Simulation summary

HSE run on Hf2CrPt (P4/mmm) finished: computed band gap = 0.00 eV
HSE run on Sc5BiSe4 (Immm) finished: density of states within about 0.2 eV of the Fermi level = 0.463 states/eV per atom